Computed values

Crystal, Space group, Case, Method, Atomic volume [Å³/atom]
(Y0.625In0.375)2O3, "Ia-3, No. 206", random solid solution, DFT-r2SCAN, 14
K2Sn(SH)6, R-3, -, r2SCAN+rVV10, 19
orthorhombic As3In4P, "Pmm2, No. 25", -, r2SCAN+rVV10, 27